DFT results

With r2SCAN+rVV10, we obtain for CsNd2Ag3Te5 [Cmcm] a modulus of rigidity of 19.2 GPa, a modulus of elasticity in tension of 49.0 GPa, a Poisson's ratio of 0.28, a volumetric mass density of 6.55 g/cm^3, a K of 36.4 GPa and a universal anisotropy factor A_U of 0.30. Calculations on trigonal MgLa6Ge2Se14 [#143] with r2SCAN+rVV10 yield a modulus of rigidity of 29.6 GPa, a modulus of elasticity in tension of 75.8 GPa, a Poisson's ratio of 0.28, a volumetric mass density of 5.74 g/cm^3, a K of 57.3 GPa and a universal anisotropy factor A_U of 0.11. With r2SCAN+rVV10, we obtain for orthorhombic Ba3SiI2 [#70] a modulus of rigidity of 12.5 GPa, a modulus of elasticity in tension of 31.7 GPa, a Poisson's ratio of 0.26, a volumetric mass density of 4.43 g/cm^3, a K of 22.5 GPa and a universal anisotropy factor A_U of 1.1. Calculations on orthorhombic ErSeI [#59] with r2SCAN+rVV10 yield a modulus of rigidity of 16.5 GPa, a modulus of elasticity in tension of 39.6 GPa, a Poisson's ratio of 0.20, a volumetric mass density of 6.05 g/cm^3, a K of 14.8 GPa and a universal anisotropy factor A_U of 3.1. Calculations on tetragonal Al5ZrSc4 [#123] with r²SCAN yield a modulus of rigidity of 34.7 GPa, a modulus of elasticity in tension of 91.8 GPa, a Poisson's ratio of 0.32, a volumetric mass density of 3.52 g/cm^3, a K of 86.4 GPa and a universal anisotropy factor A_U of 17. With r²SCAN, we obtain for orthorhombic Ir5V [#65] a modulus of rigidity of 224 GPa, a modulus of elasticity in tension of 555 GPa, a Poisson's ratio of 0.24, a volumetric mass density of 20.1 g/cm^3, a K of 355 GPa and a universal anisotropy factor A_U of 0.26. When ScRu (Pm-3m) is measured, the Young's modulus is 155 GPa (B2) and the density is 7.4 g/cm³ (B2). Calculations on B2 ScRu [Pm-3m] with r²SCAN yield a modulus of rigidity of 57.2 GPa, a modulus of elasticity in tension of 153 GPa, a Poisson's ratio of 0.33, a volumetric mass density of 7.45 g/cm^3, a K of 152 GPa and a universal anisotropy factor A_U of 0.59. Calculations on monoclinic TiPtS4 [#12] with r2SCAN+rVV10 yield a modulus of rigidity of 23.9 GPa, a modulus of elasticity in tension of 59.7 GPa, a Poisson's ratio of 0.25, a volumetric mass density of 5.29 g/cm^3, a K of 29.9 GPa and a universal anisotropy factor A_U of 4.5.